{"formula": "Cl4 Gd1 Li1", "sg": "I4_1/a, tetragonal", "xc": "r2SCAN+rVV10", "mean free path above which phonons carry half of the heat at room temperature (Boltzmann transport, r²SCAN) [nm]": 23.2, "Γ_4ph/Γ_total of heat-carrying phonons at room temperature (r2SCAN, BTE) [%]": 9.5}
{"formula": "hedenbergite (CaFeSi2O6)", "xc": "r2SCAN+U+rVV10", "calculated Eg [eV]": 3.07}